1. LiIr3 (Imm2, No. 44): r²SCAN + SOC + Boltzmann transport (remark: the same calculation in r2SCAN missed its lab check) phonon-limited electrical resistivity along a at 295 K 10.8 micro-ohm cm, b-axis phonon-limited resistivity at 295 K 28.7 micro-ohm cm, ρph along the c axis at 295 K 22.3 micro-ohm cm, phonon-limited electrical resistivity at 295 K, averaged over directions 17.4 micro-ohm cm
2. second transition state for Ga–N bond cleavage in GaCl2(H2O)-NHGa(OH)2(H2O) (GaN cluster model) by H3PO4 in aqueous solution, 3 further explicit waters, etchant at 1 mol/L, a path on which the metal first binds the new group; at this point: Ga-N breaks: ωB97M-V/SMD//B3LYP-D4 Ga–N(leaving group) Wiberg bond index 0.11, IAO-derived charge of the gallium center 1.03 e, charge of the departing N atom in the intrinsic atomic orbital basis -0.99 e
3. the aqueous cleavage of the Ge-Ge bond of GeH(GeH3)(OH)-GeH3 (a cluster model of germanium) by HF2⁻ with NH4⁺, 3 further explicit waters, etchant at 1 mol/L, its parts already together, direct path with no adduct: ωB97M-V/SMD//B3LYP-D4 (remark: this method missed its lab check; a lower path may exist; ωB97M-V's barriers for Ge and SiGe are far above those from measured etch rates) ΔG‡ component at 25 °C from the electronic energy in vacuum 69.6 kJ/mol, implicit solvation term in ΔG‡ (25 °C) 12.6 kJ/mol, ZPE contribution to ΔG‡ at 25 °C 3.4 kJ/mol, thermal enthalpy part of the Gibbs energy barrier at 25 °C 2.8 kJ/mol, entropic contribution (−TΔS‡) to the Gibbs free energy of activation at 25 °C 48.6 kJ/mol
4. amorphous ternary oxide containing indium and gallium in a mole ratio of 1 to 1, O atom (bonded to 2 In and 2 Ga; to 2 In and 1 Ga without the defect; 2.83 Å from the defect) at an O vacancy with one H 2.4 Å away (charge -1; as H on metal; the missing O was bonded to 1 In and 2 Ga; the metals nearest to the vacant site are Ga at 1.3 Å, In at 1.9 Å, Ga at 2.2 Å, Ga at 3.6 Å and In at 3.6 Å): LAK on r²SCAN geometries (remark: such values missed their lab check; a learned potential made the glass; metals trap two of the electrons, and in HSE06 such forms are almost never as stable as charge +1) C_Q (e²qQ/h) of ¹⁷O 4.14 MHz
5. reaction of one TiI4, one Si2Cl6 and 5 H2, all in the gas phase, to give one solid TiSi2 plus 6 gaseous HCl and 4 gaseous HI: r²SCAN+rVV10//rev-vdW-DF2 (remark: this method missed its lab check, putting depositions too far uphill) reaction energy without zero-point or thermal corrections 7.65 eV, free energy change of the reaction at 200 °C, 1 bar of each gas 5.39 eV, free energy change of the reaction at 300 °C, 1 bar of each gas 4.94 eV, free energy change of the reaction at 400 °C, 1 bar of each gas 4.51 eV
6. bare Rh(111) slab, adsorbed product of the step TaCl5 → TaCl4* + Cl*, areal coverage of 1.01 per square nanometer: r²SCAN on r²SCAN+rVV10 geometries (remark: the product may have lower forms) Φ_(surface+adsorbate) 5.20 eV
7. Sb2Te3, primary Te recoil, tetradymite-type host, struck atom bonded to 3 Sb, 140-atom supercell, 0 K, lattice from r2SCAN+rVV10, kick about 3° from [0001], 53° from a neighbour bond, straight-line path 2.3 Å from the Te atom 3.8 Å ahead, one MD trajectory after a 11.9 eV recoil: r²SCAN molecular dynamics total number of atoms left in interstitial, off-lattice or antisite positions 1, N_repl (same-species replacements) 0.00, distance between the initial and final positions of the primary knock-on atom (PKA) 0.0 Å
8. a shorted capacitor of wurtzite AlN (0001) between Pt(111) electrodes, 8 cation planes thick, fcc Pt strained to fit the film, abrupt single-domain model, with 1/3 N removed for each outermost cation at its top interface, polarized away from the top interface: PBEsol on r²SCAN+rVV10 geometries (remark: not checked against measurements; an electrode reconstructed; an electrode reconstructed in the reference capacitor; includes any change in the interface's reconstruction) energy change from the stoichiometric interface (relative to N2 at 0 K, uncorrected) 1.75 eV per N removed